First-principles data

Al3Ir (P63/mmc), free-standing 3.1 nm thick (0001) film, 24 atomic layers, both faces Al-terminated and cut 1.32 Å above the next Al/Ir layer; PBEsol on rescaled r2SCAN geometries; maximum atomic magnetic moment: 0.12 Bohr magnetons; minimum atomic magnetic moment m_min (negative when opposite to the largest moment): 0.00 Bohr magnetons; net magnetic moment per 32-atom cell (sum of atomic moments): 0.46 Bohr magnetons